DFT results

SiGeO4 with the LAU topology and 12 CF2 bridges by PBE-D4 → bulk modulus under uniform strain 27.1 GPa, static dielectric constant 4.64, density ρ 2.71 g/cm3
Zn ZIF with 2-F linkers containing H at the 4,5-positions by PBE-D4 → bulk modulus under uniform strain 6.56 GPa, density ρ 0.963 g/cm3